Computed values

## CO₂(ads) → CO(ads) + O(ads) on Rh(111) with a preadsorbed CO density of 6.0 nm⁻², 1.01 nm² surface supercell
r2SCAN+rVV10//rev-vdW-DF2 results
remark: not checked against measurements; the slab's lower magnetic state isn't used
reaction energy with each species adsorbed separately: -0.38 eV

## isolated slab with 8 metal-atom layers built from bulk ferroelectric Pca21 HfO₂ in the (101) orientation, polar axis along c, 3 NH₃ adsorbed on each surface per 36 Å² cell
LDA on r2SCAN+rVV10 geometries results
remark: not checked against measurements; includes the effect of the field from its faces' net charge; it may have no barrier to the lower form; only metastable
surface excess energy per unit area relative to the parent crystal and gaseous NH₃ at 0 K, averaged over both sides: 0.404 J m⁻²
excess energy over the bulk monoclinic (P21/c) polymorph and free NH₃ molecules at 0 K: 163.2 meV per cation
average adsorption energy E_ads per NH₃ molecule, referenced to the clean slab (negative if favourable): -1.365 eV

## the aqueous cleavage of the Si-O bond of Si(OSiH3)3-OH (a cluster model of SiO2) by H2F3⁻, 3 further explicit waters, etchant at 1 mol/L, associative path
ωB97M-V/SMD//B3LYP-D4 results
remark: this method missed its lab check
complexation free energy at 25 °C (reactant complex minus separated reactants): 28.7 kJ/mol
ΔG_TS1 referenced to the separate reactants (Si–F bond making and H transfer, T = 25 °C): 48.4 kJ/mol
G_rel of the intermediate (adduct, 25 °C, separated reactants as reference): 24.5 kJ/mol
free energy of the second transition state (Si–O bond breaking) relative to the isolated reactants at 25 °C: 34.2 kJ/mol
Gibbs free energy of the product complex relative to the separated reactants at 25 °C: -2.2 kJ/mol

## gaseous In(OH)
ωB97M-V//PBE0-D3(BJ) results
ground-state spin multiplicity, M = 2S + 1: 1

## diamond cubic Si, substitutional N impurity neighboring a substitutional Au impurity, 0 charge state, C_3v configuration
HSE06 at r2SCAN's lattice results
remark: the ground state's spin is unsure; another spin is lower in r2SCAN
N–Si separation averaged over 3 neighbours of the defect's nitrogen atom (64-site supercell, single-k-point sampling): 1.854 Å

## gas-phase reaction LaCl3 → LaCl2 + Cl
a collision-limit estimate on ωB97M-V//PBE0-D3(BJ) results
remark: not checked against measurements
upper-bound log10 k(p→∞) at 200 °C, with k in s⁻¹: -41.7
upper-bound log10 k(p→∞) at 300 °C, with k in s⁻¹: -31.5
upper-bound log10 k(p→∞) at 400 °C, with k in s⁻¹: -24.3

## hexagonal Ru (#194), one boron atom captured by a single vacancy, B in 8-fold Ru coordination
r²SCAN results
remark: rough, from a coarse k-mesh
relaxation volume ΔV_rel: -3.2 Å³

## Al surface vacancy on C15 Al₂Lu(111) (Al-terminated), bulk-truncated surface, most stable termination
r²SCAN results
remark: this method missed its lab check on pure metals' adatoms
saddle-point energy for migration relative to the initial site: 0.79 eV
activation energy for diffusion (formation + migration), stoichiometric crystal at 300 °C: 1.83 eV

## Si₃N₄, N primary knock-on atom (PKA), β-Si₃N₄-type cell of 182 atoms at 0 K, single simulation with 15.7 eV transferred to an atom on a triad axis and bound to 3 Si atoms, momentum transfer ∥ [-0.17 -0.01 0.19 -1], 70° from the direction toward a bonded atom, along a line at a perpendicular distance of 1.2 Å from the N atom 3.8 Å in front
PBEsol on r2SCAN geometries results
remark: not checked against measurements
stored defect energy after relaxation: 7.79 eV

## hydroxylated monoclinic ZrO2(-111), with 4.5 bridging OH per nm², reaction Hf(NEtMe)4 → Hf(NEtMe)3* + NEtMe* (with further changes of bonds; Hf(NEtMe)4 = tetrakis(ethylmethylamido)hafnium), 1.33 nm² cell, gas at 10 Pa
transition-state theory on rev-vdW-DF2//r2SCAN+rVV10 results
remark: this method missed its lab check on sticking probabilities; a higher saddle may lie on the way; an upper limit; includes a rearrangement of the surface; no saddle was found; other bonds change too
log10 of the net rate per site in s⁻¹ at 150 °C, for this reaction in the absence of competing ones: 4.1
log10 of the net rate per site in s⁻¹ at 250 °C, for this reaction in the absence of competing ones: 4.1
log10 of the net rate per site in s⁻¹ at 350 °C, for this reaction in the absence of competing ones: 4.0
log10 of the net rate per site in s⁻¹ at 450 °C, for this reaction in the absence of competing ones: 4.0

## adsorbate-free Mo(110), surface Mo atom (bonded to 10 Mo, and to 2 C of the adsorbate; level with the adsorbate-free surface's top heavy atom; one of 3 alike) beside intact adsorbed benzaldehyde, adsorbate coverage of 0.89 per nm²
RPBE ΔSCF on r2SCAN+rVV10 geometries results
remark: its lab check passed, but had no case like this
molybdenum 3d5/2 electron binding energy below the Fermi level after calibration against a single experimental peak: 227.81 eV
binding energy offset of the molybdenum 3d5/2 photoemission peak from the substrate's own peak: -0.09 eV

## amorphous InGaZnO4 of low density (4.75 g/cm³), In atom (neighbours O at 2.04, 2.05, 2.12, 2.22 and 2.30 Å; nearest metal Ga at 2.89 Å; 3.99 Å from the defect) at an O vacancy holding one H (charge 0; as H on metal; the missing O was bonded to 2 In and 1 Ga; nearest metals Ga at 1.8 Å, In at 2.0 Å, In at 3.0 Å, Zn at 3.1 Å and In at 3.8 Å)
HSE06 on r2SCAN geometries results
remark: not checked against measurements; a learned potential made the glass; this method's Ga and In couplings were 30 to 70% too small in two measured radicals; the isotropic part lacks core polarization; this form is never the stable one in HSE06
¹¹⁵In hyperfine tensor average (Axx + Ayy + Azz)/3: -16.2 MHz
principal value of A(¹¹⁵In) with the smallest magnitude: -14.6 MHz
second-strongest principal hyperfine coupling to the indium-115 nucleus: -16.7 MHz
¹¹⁵In hyperfine coupling tensor principal component (largest in magnitude): -17.4 MHz

## amorphous mixed oxide of indium, gallium and zinc in the atomic proportions 1:1:2, 12 O atoms (those within 4 Å of the defect) at an O vacancy (charge 0; the missing O was bonded to 1 Ga and 3 Zn; nearest metals Ga at 1.4 Å, Zn at 1.7 Å, Zn at 2.0 Å, Zn at 2.2 Å and In at 2.9 Å)
r²SCAN results
remark: not checked against measurements; a learned potential made the glass
mean initial-state ΔEB(O 1s) relative to the same atoms with no defect: 0.03 eV

## wurtzite Al₀.₇₅Sc₀.₂₅N with Si on 2.08% of the cation sites and C on 2.08% of the anion sites, σ = 0, single SQS configuration, Al₃₅Sc₁₂SiCN₄₇
PBEsol results
longitudinal wave velocity along the c axis at constant electric displacement: 9.00 km s⁻¹

## Ga DB (As_2O back-bonded) near Al₂O₃/In₀.₅Ga₀.₅As(001) with cation termination, 0.5 Å into the In0.5Ga0.5As from interface 1, the upper cation-terminated (001) face of In0.5Ga0.5As against Al2O3, total charge 0, reaction: Ga• + H2O → Ga-OH + H
HSE06 results
remark: one path at one site in one model; the dangling bond's spin starts on another atom; the released atom ends up bonded, not free; the reactants have a lower arrangement; not checked against measurements
IS energy referenced to the separated reactants, neutral dangling bond and gas-phase H₂O: -0.33 eV

## OH-terminated amorphous SiO₂ (4.1 OH nm⁻²), PCl3 adsorbed, 1.45 nm² surface unit cell
HSE06-D3(BJ)//r2SCAN+rVV10 results
remark: not checked against measurements; one patch of a glass that a learned potential made; the slab has a lower form
molecular adsorption energy (negative if bound): -0.75 eV